Relaxed structures from a DFT study of the aqueous equilibrium [TiO(C2H4O2)(H2O)4]²⁺ + C2H4O2 ⇌ [TiO(C2H4O2)2(H2O)3]²⁺ + H2O; ligand, in any protonation state: acetate

They can include metastable forms and fragments. Learned potentials proposed many of the starting structures.

A dissolved species (4 C, 14 H, 8 O and 1 Ti atoms, charge +2, singlet), relaxed in B3LYP-D4 in a continuum of water:
27
pbc="F F F"
Ti 1.221 -0.347 -0.817
O 0.658 -0.735 1.12
C 0.409 -0.19 2.206
C -0.046 -0.962 3.394
O 0.576 1.109 2.297
H -0.912 -0.462 3.854
H 0.771 -0.962 4.136
H -0.29 -1.991 3.109
O -0.639 -1.02 -1.305
C -1.847 -0.687 -1.271
C -2.905 -1.653 -1.677
O -2.232 0.493 -0.904
H -2.732 -2.611 -1.166
H -3.907 -1.266 -1.461
H -2.799 -1.833 -2.76
O 2.729 0.87 -0.095
O -0.047 1.821 -0.415
O 2.138 -1.637 -1.131
O 1.339 0.528 -2.683
H 0.088 2.09 0.511
H 2.602 1.827 0.02
H 0.133 2.601 -0.965
H 1.07 1.446 -2.855
H -1.444 1.091 -0.681
H 3.658 0.717 -0.336
H 2.051 0.304 -3.306
H 0.355 1.46 3.181

A dissolved species (4 C, 14 H, 8 O and 1 Ti atoms, charge +2, singlet), relaxed in B3LYP-D4 in a continuum of water:
27
pbc="F F F"
Ti 1.008 0.542 -0.073
O -0.533 -0.839 -0.08
C -0.907 -1.939 0.349
C -2.29 -2.444 0.141
O -0.041 -2.652 1.033
H -2.855 -2.247 1.069
H -2.765 -1.91 -0.69
H -2.288 -3.53 -0.03
O 0.017 1.582 -1.571
C -0.694 2.225 -0.728
C -1.734 3.204 -1.122
O -0.448 1.919 0.485
H -1.858 3.965 -0.34
H -1.488 3.657 -2.09
H -2.685 2.652 -1.224
O 2.4 1.579 0.064
O 0.795 0.39 2.032
O 2.269 -1.113 0.436
O 1.565 -0.344 -1.893
H 3.194 1.844 0.557
H 1.569 0.134 2.561
H 0.936 -0.308 -2.633
H 0.409 1.175 2.458
H 1.939 -1.241 -1.859
H 1.824 -1.878 0.848
H 3.053 -0.908 0.975
H -0.391 -3.515 1.326

A dissolved species (4 C, 16 H, 9 O and 1 Ti atoms, charge +2, singlet), relaxed in B3LYP-D4 in a continuum of water:
30
pbc="F F F"
Ti 0.974 0.103 -0.305
O 0.801 -1.28 1.022
C -0.037 -1.915 1.785
C 0.587 -2.884 2.745
O -1.265 -1.746 1.726
H 1.265 -2.334 3.417
H 1.198 -3.607 2.184
H -0.18 -3.406 3.329
O -0.847 0.942 -0.358
C -2.093 0.783 -0.328
C -2.984 1.757 -1.019
O -2.645 -0.192 0.302
H -2.862 2.736 -0.529
H -4.033 1.445 -0.977
H -2.648 1.868 -2.061
O 2.667 -0.226 -0.68
O 0.789 0.546 -2.481
O 0.109 -1.541 -1.351
O 1.507 2.24 -0.566
O 1.178 1.077 1.583
H 2.229 2.396 -1.199
H 1.66 1.922 1.555
H -0.576 -2.084 -0.927
H 3.326 0.123 -1.304
H 1.62 0.805 -2.914
H -1.979 -0.8 0.825
H 1.528 0.553 2.323
H 0.762 2.786 -0.87
H 0.152 1.253 -2.683
H -0.204 -1.319 -2.245

A dissolved species (4 C, 14 H, 8 O and 1 Ti atoms, charge +2, singlet), relaxed in B3LYP-D4 in a continuum of water:
27
pbc="F F F"
Ti 0.775 0.827 -0.252
O -0.978 1.273 -0.651
C -2.083 0.796 -1.217
C -3.284 1.674 -1.066
O -2.078 -0.279 -1.808
H -4.16 1.22 -1.544
H -3.067 2.655 -1.517
H -3.474 1.841 0.006
O 0.2 -0.323 1.278
C 0.247 -1.49 1.717
C -0.519 -1.906 2.919
O 1.002 -2.344 1.079
H -1.059 -1.053 3.342
H 0.178 -2.334 3.658
H -1.222 -2.703 2.627
O 0.492 -0.818 -1.552
O 2.658 -0.111 0.011
O 1.569 1.62 -1.965
O 1.315 2.224 0.673
H -0.48 -0.881 -1.767
H 1.76 1.065 -2.742
H 2.68 -1.08 0.107
H 0.802 -1.696 -1.274
H 2.149 2.584 1.019
H 2.21 2.352 -1.943
H 1 -3.236 1.478
H 3.365 0.126 -0.615

A dissolved species with 12 outer waters (4 C, 38 H, 20 O and 1 Ti atoms, charge +2, singlet), relaxed in B3LYP-D4 in a continuum of water:
63
pbc="F F F"
Ti -0.393 -1.655 -0.496
O -0.639 -2.541 1.319
C -0.603 -2.347 2.555
C -0.599 -3.502 3.5
O -0.554 -1.138 3.009
H -1.325 -3.335 4.308
H 0.401 -3.561 3.961
H -0.812 -4.434 2.966
O -2.351 -2.018 -0.922
C -3.509 -1.57 -0.734
C -4.675 -2.191 -1.422
O -3.747 -0.558 0.03
H -4.522 -3.274 -1.52
H -5.612 -1.964 -0.899
H -4.722 -1.761 -2.437
O 1.248 -0.655 0.206
O -1.524 0.314 0.835
O 0.302 -2.905 -1.274
O -0.426 -0.204 -1.93
H -1.26 0.124 1.754
H 1.233 0.329 0.008
H -1.355 1.278 0.663
H -1.326 0.11 -2.306
H -2.873 -0.159 0.423
H 1.697 -0.79 1.096
H 0.101 0.61 -1.7
H -0.391 -1.054 4.053
O 3.477 2.341 -1.806
H 4.078 2.958 -1.361
H 3.495 2.589 -2.765
O 4.971 -0.876 1.156
H 5.594 -0.17 1.385
H 4.644 -0.653 0.247
O -3.336 2.915 -1.464
H -3.471 3.69 -2.033
H -4.171 2.815 -0.978
O 1.036 1.722 -0.831
H 0.418 2.397 -0.478
H 1.869 2.133 -1.164
O -2.671 0.595 -2.879
H -2.939 1.415 -2.407
H -2.556 0.856 -3.824
O 2.613 -0.807 2.456
H 2.497 0.098 2.786
H 3.528 -0.816 2.056
O -0.005 -0.953 5.435
H 0.936 -1.285 5.406
H 0.047 -0.024 5.711
O -1.17 2.925 0.214
H -1.951 3.045 -0.379
H -1.266 3.577 0.924
O 2.431 -1.974 4.984
H 3.189 -1.664 5.502
H 2.579 -1.623 4.074
O 3.395 2.904 -4.475
H 3.261 3.842 -4.686
H 4.208 2.663 -4.947
O 3.801 -0.403 -1.281
H 3.732 0.559 -1.476
H 2.911 -0.648 -0.967
O -2.284 1.224 -5.535
H -3.065 1.596 -5.975
H -1.59 1.888 -5.67

A dissolved species with 12 outer waters (4 C, 38 H, 20 O and 1 Ti atoms, charge +2, singlet), relaxed in B3LYP-D4 in a continuum of water:
63
pbc="F F F"
Ti -0.005 -1.462 -0.531
O -0.939 -1.773 1.248
C -1.201 -1.081 2.269
C -2.051 -1.655 3.354
O -0.689 0.087 2.372
H -2.524 -0.864 3.949
H -1.389 -2.243 4.013
H -2.801 -2.332 2.927
O -1.633 -2.322 -1.492
C -2.536 -1.991 -2.296
C -3.307 -3.025 -3.042
O -2.862 -0.754 -2.497
H -2.655 -3.871 -3.297
H -4.1 -3.395 -2.37
H -3.777 -2.599 -3.937
O 1.312 -0.208 0.342
O -1.703 0.459 -0.603
O 0.988 -2.766 -0.613
O 0.455 -0.562 -2.297
H -2.424 0.372 0.081
H 1.125 0.723 0.665
H -1.447 1.414 -0.562
H 0.546 0.444 -2.311
H -2.372 -0.137 -1.828
H 2.212 -0.198 -0.104
H 1.288 -0.902 -2.74
H -0.993 0.72 3.171
O 3.141 2.403 -0.836
H 3.534 1.504 -0.806
H 3.858 3.006 -1.085
O -3.663 0.382 1.233
H -4.535 0.394 0.811
H -3.544 1.287 1.607
O 1.162 2.327 1.052
H 1.968 2.57 0.547
H 1.294 2.578 1.995
O 2.76 -1.395 -3.277
H 2.735 -2.384 -3.189
H 3.01 -1.199 -4.192
O 1.192 2.995 3.745
H 1.285 3.944 3.929
H 1.869 2.567 4.293
O 3.673 -0.331 -0.866
H 3.9 -1.156 -0.373
H 3.446 -0.643 -1.772
O -2.916 2.888 2.129
H -3.509 3.648 2.227
H -2.328 3.089 1.357
O 3.625 -2.724 0.491
H 4.12 -3.482 0.144
H 2.712 -2.845 0.156
O -1.194 3.05 0.021
H -0.28 2.906 0.385
H -1.125 3.781 -0.611
O -1.305 1.805 4.036
H -1.921 2.32 3.455
H -0.46 2.313 4.037
O 2.363 -3.999 -2.691
H 3.124 -4.487 -2.341
H 1.86 -3.706 -1.898
O 0.871 2.022 -2.389
H 1.054 2.282 -3.304
H 1.704 2.213 -1.894

A dissolved species with 12 outer waters (4 C, 38 H, 20 O and 1 Ti atoms, charge +2, singlet), relaxed in B3LYP-D4 in a continuum of water:
63
pbc="F F F"
Ti 0.387 1.493 0.236
O -1.296 0.514 1.194
C -1.645 -0.678 1.274
C -3.074 -1.09 1.157
O -0.729 -1.592 1.442
H -3.325 -1.849 1.912
H -3.731 -0.217 1.24
H -3.205 -1.551 0.163
O -1.13 2.213 -1.117
C -1.394 3.2 -0.354
C -2.426 4.217 -0.69
O -0.698 3.244 0.707
H -2.547 4.936 0.129
H -2.119 4.74 -1.609
H -3.378 3.707 -0.901
O 1.707 2.227 -0.612
O 0.98 2.1 2.13
O 1.573 -0.173 0.87
O 0.12 -0.001 -1.131
H 2.183 2.014 -1.506
H 1.651 1.559 2.628
H -0.344 0.073 -2.018
H 0.208 2.229 2.757
H 0.765 -0.75 -1.222
H 0.979 -0.919 1.096
H 2.139 -0.044 1.682
H -1.033 -2.593 1.298
O -0.927 -0.195 -3.53
H -1.536 -0.957 -3.353
H -1.486 0.588 -3.749
O 1.72 -0.51 -4.006
H 0.736 -0.395 -3.999
H 1.967 -0.715 -4.92
O 2.606 0.333 3.231
H 2.02 -0.273 3.744
H 3.507 0.34 3.639
O 0.571 -1.223 4.182
H 0.731 -2.081 4.603
H 0.154 -1.439 3.328
O 1.673 -2.078 -1.789
H 1.863 -1.667 -2.668
H 2.53 -2.236 -1.366
O -2.423 -2.361 -2.822
H -3.034 -2.109 -2.112
H -1.739 -2.92 -2.38
O 2.836 1.7 -2.832
H 3.777 1.501 -2.711
H 2.449 0.898 -3.271
O -1.327 -3.953 0.916
H -0.82 -4.59 1.445
H -0.964 -4.013 -0.009
O -0.413 -3.836 -1.618
H -0.206 -4.665 -2.076
H 0.398 -3.273 -1.697
O -2.215 2.196 -3.71
H -1.909 2.283 -2.782
H -3.183 2.186 -3.655
O 5.119 0.435 4.275
H 5.614 -0.395 4.187
H 5.147 0.635 5.224
O -1.147 2.272 3.709
H -0.996 1.867 4.578
H -1.715 1.64 3.236

A dissolved species with 12 outer waters (4 C, 38 H, 20 O and 1 Ti atoms, charge +2, singlet), relaxed in B3LYP-D4 in a continuum of water:
63
pbc="F F F"
Ti -0.346 0.798 -1.638
O -1.519 -0.889 -1.549
C -1.51 -2.06 -1.109
C -2.777 -2.831 -0.947
O -0.378 -2.599 -0.794
H -2.897 -3.091 0.116
H -3.632 -2.239 -1.289
H -2.706 -3.773 -1.512
O -1.761 1.848 -2.761
C -2.348 2.307 -1.727
C -3.486 3.257 -1.799
O -1.849 1.904 -0.627
H -3.066 4.278 -1.78
H -4.04 3.125 -2.737
H -4.14 3.137 -0.925
O 0.898 2.054 -1.615
O -0.089 0.4 0.38
O 1.318 -0.591 -1.649
O -0.075 0.225 -3.626
H 1.835 1.915 -1.269
H 0.568 -0.267 0.727
H -0.049 0.963 -4.326
H 0.017 1.225 0.964
H 0.734 -0.302 -3.731
H 1.095 -1.445 -1.23
H 2.107 -0.204 -1.197
H -0.422 -3.543 -0.314
O 3.177 1.161 -0.714
H 3.419 1.435 0.216
H 3.971 1.3 -1.253
O -0.012 2.166 -5.354
H 0.237 2.94 -4.785
H 0.706 2.075 -5.999
O -2.26 -0.618 1.936
H -1.533 -0.356 1.334
H -1.812 -1.017 2.697
O -0.406 -4.724 0.496
H 0.334 -5.307 0.263
H -0.187 -4.346 1.391
O 1.902 0.812 3.386
H 1.777 -0.029 2.882
H 2.072 0.562 4.306
O 1.619 -4.541 4.704
H 1.566 -5.51 4.698
H 2.565 -4.347 4.613
O 0.142 2.418 1.997
H 0.654 1.959 2.699
H -0.797 2.432 2.289
O 3.774 1.987 1.765
H 4.667 1.734 2.045
H 3.167 1.575 2.427
O 0.133 -3.369 2.756
H 0.662 -3.807 3.473
H -0.684 -3.064 3.182
O -2.655 2.184 2.117
H -2.642 1.209 2.238
H -2.544 2.273 1.15
O 0.552 4.1 -3.519
H 0.74 3.473 -2.789
H 1.37 4.607 -3.635
O 1.51 -1.278 1.663
H 1.022 -2.055 2.04
H 2.308 -1.636 1.245

A dissolved species with 12 outer waters (4 C, 40 H, 21 O and 1 Ti atoms, charge +2, singlet), relaxed in B3LYP-D4 in a continuum of water:
66
pbc="F F F"
Ti 1.293 -1.368 0.776
O -0.094 -1.886 2.385
C -0.683 -1.264 3.283
C -1.504 -1.97 4.315
O -0.594 0.033 3.333
H -2.542 -1.607 4.26
H -1.12 -1.719 5.316
H -1.474 -3.054 4.158
O -0.497 -2.314 -0.075
C -1.699 -2.018 -0.134
C -2.723 -2.973 -0.645
O -2.149 -0.839 0.223
H -2.373 -4.005 -0.529
H -3.685 -2.818 -0.14
H -2.865 -2.766 -1.718
O 2.115 -0.592 2.635
O -0.001 0.56 0.752
O 2.072 -2.798 0.814
O 1.222 -0.976 -1.329
H -0.131 0.903 1.655
H 2.02 0.4 2.716
H 0.1 1.331 0.127
H 0.379 -0.871 -1.862
H -1.38 -0.221 0.451
H 3.075 -0.735 2.603
H 1.848 -0.331 -1.69
H -1.084 0.521 4.1
O 3.1 -0.316 0.314
H 3.038 0.663 0.23
H 3.648 -0.64 -0.456
O -3.319 0.295 -2.143
H -3.625 1.214 -2.182
H -3.238 0.078 -1.196
O -0.214 3.464 3.72
H 0.543 2.99 3.3
H -0.723 3.832 2.982
O 0.292 2.616 -0.909
H -0.318 3.365 -0.842
H 0.342 2.36 -1.875
O 2.792 2.414 0.034
H 3.352 3.204 0.01
H 1.903 2.673 -0.32
O -1.744 -2.603 -4.472
H -2.69 -2.355 -4.317
H -1.61 -2.507 -5.427
O 3.341 1.379 -2.678
H 3.281 1.793 -1.792
H 3.909 1.967 -3.199
O 0.648 1.766 -3.413
H 1.597 1.555 -3.274
H 0.177 0.901 -3.387
O 2.01 2.09 2.719
H 2.734 2.41 3.279
H 2.3 2.277 1.794
O 4.522 -0.97 -1.846
H 4.154 -1.736 -2.312
H 4.165 -0.182 -2.32
O -4.266 -1.772 -3.757
H -4.828 -1.423 -4.465
H -4.035 -0.993 -3.202
O -1.577 1.554 5.084
H -1.162 2.344 4.644
H -2.536 1.693 5.031
O -0.794 -0.544 -2.95
H -1.038 -1.299 -3.542
H -1.654 -0.178 -2.642

A dissolved species with 12 outer waters (4 C, 40 H, 21 O and 1 Ti atoms, charge +2, singlet), relaxed in B3LYP-D4 in a continuum of water:
66
pbc="F F F"
Ti 0.005 -0.064 -0.696
O -0.993 -0.819 1.081
C -1.217 -0.529 2.265
C -1.929 -1.481 3.171
O -0.808 0.62 2.734
H -2.735 -0.959 3.706
H -1.213 -1.848 3.923
H -2.326 -2.325 2.596
O -2.062 -0.441 -1.118
C -3.154 -0.037 -0.684
C -4.415 -0.794 -0.927
O -3.265 1.045 0.038
H -4.609 -1.406 -0.029
H -5.262 -0.108 -1.06
H -4.3 -1.459 -1.79
O 1.22 0.498 0.986
O -0.877 2.006 -0.278
O 0.615 -1.58 -0.954
O -0.395 0.276 -2.81
H -0.332 2.622 0.276
H 0.68 0.849 1.725
H -1.027 2.482 -1.142
H -1.067 -0.346 -3.219
H -2.37 1.51 0.1
H 1.975 1.13 0.868
H 0.416 0.168 -3.363
H -0.829 0.7 3.778
O 1.698 0.956 -1.448
H 1.63 1.946 -1.55
H 2.03 0.616 -2.317
O 1.127 -1.284 5.274
H 1.928 -1.188 5.811
H 1.448 -1.431 4.346
O 1.502 3.626 -1.775
H 2.302 4.106 -2.036
H 1.283 3.929 -0.864
O 0.779 -3.545 1.055
H 1.367 -4.246 0.738
H 0.711 -2.915 0.305
O -2.027 -1.488 -3.957
H -1.765 -2.274 -3.413
H -1.721 -1.685 -4.855
O -0.669 0.705 5.242
H 0.043 0.012 5.355
H -0.283 1.539 5.551
O -1.039 3.023 -2.755
H -0.136 3.391 -2.658
H -0.883 2.094 -3.028
O 2.008 -1.694 2.722
H 1.59 -2.436 2.225
H 1.847 -0.922 2.146
O 2.309 -2.661 -2.865
H 3.167 -2.879 -2.469
H 1.746 -2.367 -2.113
O 0.793 3.786 0.883
H 0.582 4.5 1.503
H 1.648 3.397 1.174
O 3.159 2.366 1.071
H 3.71 2.58 0.302
H 3.776 2.26 1.813
O -1.191 -3.413 -2.198
H -0.549 -2.842 -1.727
H -0.658 -4.132 -2.569
O 2.084 -0.156 -3.849
H 2.627 0.12 -4.601
H 2.301 -1.103 -3.646
